DFT results

r²SCAN with HSE06 band edges gives magnesium on the tantalum site in corundum-type Mg₄Ta₂O₉ (remark: further charges may be stable) a (+2/+1) level relative to the valence band maximum of 0.69 eV, a (+2/+1) level's depth below the conduction band minimum of 5.26 eV, a (+1/0) level relative to the valence band maximum of 0.99 eV, a (+1/0) level's depth below the conduction band minimum of 4.96 eV, a (-2/-3) level relative to the valence band maximum of 3.08 eV and a (-2/-3) level's depth below the conduction band minimum of 2.87 eV.
r²SCAN with HSE06 band edges gives N on O's site in Na2UO2(P2O7) (Pna21) (site 4a at 0.04 0.53 0.78, in the growth that favours it most) a formation energy at the VBM for charge state +1 of 2.94 eV, a formation energy at the VBM for charge state 0 of 3.24 eV and a formation energy at the VBM for charge state -1 of 5.33 eV.
r2SCAN predicts that Magnéli phase V₇O₁₃ (110) (terminated by VO₂ (out of V₃O₄) over VO₂ (out of VO₃), VO, O, VO₂, V, 2 O, O and O) has a work function of 5.29 eV.
r²SCAN+rVV10 with HSE06 band edges gives a lithium-for-calcium substitution in monoclinic CaLaAgTe₃ (P2₁/m, No. 11) (in the growth that favours it most) (remark: further charges may be stable) a formation energy at the VBM for charge state -1 of 0.90 eV.
r2SCAN gives a neutral scandium vacancy in tetragonal ScNi₂Si₂ (I4/mmm, No. 139) (Sc-rich) a formation energy without structural relaxation of 4.33 eV and a change in net magnetisation of 0.0 μ_B.
r²SCAN+rVV10 gives monoclinic Sr(H₂PO₂)₂ (100) (C2/c, No. 15) (terminated by 2 H over P) an energy per unit area to cleave the crystal of 12.2 meV Å⁻² and a mean tensile surface stress (τ11 + τ22)/2 of 0.0 N/m.
r2SCAN predicts that a carbon-for-nitrogen substitution neighboring a phosphorus-for-silicon substitution in sinoite (Si₂N₂O) has a relative energy of the most stable configuration found at 3.21 Å separation (q = 0, closest pair set to zero) of 1.01 eV, a relative energy of the most stable configuration found at 3.23 Å separation (q = 0, closest pair set to zero) of 1.04 eV, a relative energy of the most stable configuration found at 3.47 Å separation (q = 0, closest pair set to zero) of 1.02 eV, a relative energy of the most stable configuration found at 3.89 Å separation (q = 0, closest pair set to zero) of 1.06 eV and a relative energy of the most stable configuration found at 3.9 Å separation (q = 0, closest pair set to zero) of 1.06 eV.
HSE06 predicts that a selenium vacancy in tetragonal Al₄C₂SeS (I4̄, No. 82) (remark: further charges may be stable) has a (+2/+1) level relative to the valence band maximum of 1.32 eV, a (+2/+1) level's depth below the conduction band minimum of 0.96 eV, a (+1/0) level relative to the valence band maximum of 1.52 eV and a (+1/0) level's depth below the conduction band minimum of 0.77 eV.
r²SCAN with HSE06 band edges gives a nitrogen-for-oxygen substitution in orthorhombic Bi₂SiO₅ (Cmc2₁, No. 36) (site 4a at 0 0.48 0.7) a (0/-1) level relative to the valence band maximum of 1.46 eV and a (0/-1) level's depth below the conduction band minimum of 2.57 eV.
r2SCAN gives hexagonal ErHg₃ (101̄1) (P6₃/mmc, No. 194) (terminated by 2 Hg over ErHg) a mean tensile surface stress (τ11 + τ22)/2 of 1.6 N/m.
r²SCAN+U predicts that a random substitutional alloy of NiₓZn₁₋ₓCO₃ (x = 0.25) (R3̄c, No. 167) has an enthalpy of formation of -1.62 eV atom⁻¹.
r2SCAN predicts that the (10-1) surface of NbRh (P2/m) (ending in Rh over Nb) has a work function of 4.33 eV.
r²SCAN+U predicts that orthorhombic Ba₄MnTaO₈ (111) (Cmmm, No. 65) (terminated by O over 2 Ba) has a perpendicular relaxation of the outermost oxygen atoms away from the slab's central plane of -0.04 Å.
r²SCAN with HSE06 band edges predicts that a chlorine-for-oxygen substitution in alpha-TeO₂ (P4₁2₁2, No. 92) has a (+1/-1) level relative to the valence band maximum of 3.05 eV and a (+1/-1) level's depth below the conduction band minimum of 1.11 eV.
r²SCAN+rVV10 predicts that orthorhombic SeO₂ (001) (P2₁2₁2₁, No. 19) (terminated by O over Se, from the bulk band edges) has a valence band maximum below the vacuum level of 8.61 eV.
r2SCAN gives orthorhombic Sr₃Ru₂O₇ (110) (Ccce, No. 68) (terminated by O (out of SrO₂) over SrO (out of SrO₂) and O) a perpendicular relaxation of the outermost oxygen atoms away from the slab's central plane of -0.07 Å.
r2SCAN predicts that cubic Ni₂AlO₄ (Fd3̄m, No. 227) has an enthalpy of formation of -1.86 eV atom⁻¹.
r²SCAN+rVV10 predicts that rhombohedral Ba₈Pd₃As (R3̄m, No. 166) has an out-of-plane distance between a layer's outermost nuclei of 3.38 Å, a monolayer strain on release from the crystal of 1.0 %, an interlayer d-spacing of the bulk of 7.54 Å and a d_min (interlayer, atom to atom) of 4.90 Å.
r²SCAN+rVV10 predicts that trigonal BaCa₂Sb₂ (0001) (P3̄m1, No. 164) (terminated by Ca over Sb, from the bulk band edges) has a valence band maximum below the vacuum level of 3.30 eV.
r²SCAN+rVV10 predicts that monoclinic CuSbTe (C2/m, No. 12) has an E_exf per unit area of 21.3 meV Å⁻², an exfoliation energy of 105 meV atom⁻¹, a N(EF) of the monolayer of 0.10 per eV per atom, a valence–conduction band overlap in the monolayer of 0.17 eV and a single-layer work function Φ of 3.97 eV.
r²SCAN+rVV10 with HSE06 band edges gives Zr on Sc's site in Cs2LiScCl6 (R-3m) (site 3b at 0 0 0.5) (remark: further charges may be stable) a (+1/0) level relative to the valence band maximum of 4.02 eV and a (+1/0) level's depth below the conduction band minimum of 1.39 eV.
HSE06 predicts that a chlorine vacancy in Suzuki-type Na₆CdCl₈ (site 24e at 0.24 0 0) (remark: further charges may be stable) has a (+1/-1) level relative to the valence band maximum of 4.14 eV and a (+1/-1) level's depth below the conduction band minimum of 1.46 eV.
DD-RSH-CAM gives a silver vacancy in orthorhombic AgAlTeSe (I2₁2₁2₁, No. 24) a (0/-1) level relative to the valence band maximum of 0.10 eV and a (0/-1) level's depth below the conduction band minimum of 2.42 eV.
r²SCAN+U gives orthorhombic VWO₄ (Cmmm, No. 65) a modulus of the V atomic spin moment with SO coupling of 1.55 μ_B, a modulus of the W atomic spin moment with SO coupling of 0.49 μ_B and a total spin magnetic moment with spin-orbit coupling of 2.98 μB per formula unit.